r²SCAN gives LiAsBr4 (C2/c) a non-SOC r2SCAN band gap of 2.79 eV.
r²SCAN predicts that Ba3Ga2N4 (No. 15) has a non-SOC r2SCAN band gap of 1.83 eV.
r²SCAN predicts that In5S5Br (No. 31) has a non-SOC r2SCAN band gap of 1.37 eV.
r²SCAN predicts that CaBi2ZrO6 (R3) has a non-SOC r2SCAN band gap of 3.61 eV.